* AlTe (R3m): r2SCAN+D4 ρ 4.06 g/cm^3, formation energy ΔE_cp relative to the most competing phases 3 meV/atom
* MnPd₄Au₃ (I4/mmm): r²SCAN second-largest principal plasma energy ħω_p as a fraction of the largest 0.97, flat-surface absorptance averaged over the solar spectrum 36 %, daylight transmittance at a film thickness of 10 nm 24 %, −ε′/ε″ (633 nm) 0.23, spectral reflectance at 633 nm 58 %, 633 nm reflectivity contrast between light polarizations 1 points